* hexagonal SrLa2Cu6 (P6/mmm): r2SCAN meta-GGA theoretical electronic band gap 0.00 eV
* trigonal Mg5CdS6 (P31m), (10-10) surface: r2SCAN meta-GGA surface energy 0.60 J m-2
* tetragonal Ca4MnO5 (I4/m): HSE06 hybrid DFT theoretical minimum direct band gap 4.38 eV
* α-SnO: Boltzmann equation in r2SCAN+rVV10 relative coherence contribution to the lattice thermal conductivity at 300 K (BTE, r2SCAN) 2.28 %, mean phonon Γ/ω at 300 K (r2SCAN BTE) 4.13 %